Simulation summary

ZnTiO3 (Cmc21), (010) surface, 13.7 Å film
functional: LDA
remark: doubtful: it includes the strain energy of another functional's geometry
surface energy σ: 0.7 J m⁻²

CaRhBi2 (100) (P4/nmm, No. 129), slab thickness = 9.0 Å
functional: OFR2
remark: doubtful: it includes the strain energy of another functional's geometry
surface energy σ: 0.6 J m⁻²

Ta3Te4 (0001) (P6_3/m, No. 176), slab thickness = 5.3 Å
functional: HSE
remark: doubtful: it includes the strain energy of another functional's geometry
surface energy σ: 0.7 J m⁻²

Ag2ClBr (Fmm2), (100) surface, 5.6 Å film
functional: AM05
remark: doubtful: it includes the strain energy of another functional's geometry
surface energy σ: 0.1 J m⁻²

MgHg2S3 (010) (Imm2, No. 44), slab thickness = 18.4 Å
functional: HSE
surface energy σ: 0.2 J m⁻²

BaSn5Te6 (C2/m), (010) surface, 6.8 Å film
functional: HSE
remark: doubtful: it includes the strain energy of another functional's geometry
surface energy σ: 0.5 J m⁻²

Pt5Cu2Ga (100) (Pbam, No. 55), slab thickness = 13.4 Å
functional: PET-OMAD-S (machine-learned potential)
surface energy σ: 2.0 J m⁻²

MoPd2 (0001) (R-3m, No. 166), slab thickness = 13.4 Å
functional: MEAM (force field)
surface energy σ: 1.1 J m⁻²